We ran SOGGA on PtNb2Ti (P4_2/mmc, no. 131) and found that its DOS within ~0.4 eV of E_F is 0.862 states/eV per atom.
We ran r²SCAN+D3(BJ) on a sheet of TiHf3Se8 (P2/m, no. 10) (2 layers) and found that its E_vac − E_VBM is 5.72 eV.
We ran BEEF-vdW on Ga incorporated on the Ti sublattice in C15 Co2Ti (Fd-3m, no. 227) (1 in 8) and found that its DOS within ~0.4 eV of E_F is 1.487 states/eV per atom.
When Cd3MgSTe3 (R3m, no. 160) is calculated with r2SCAN, the cell parameter a is 4.500 Å and the c is 44.12 Å.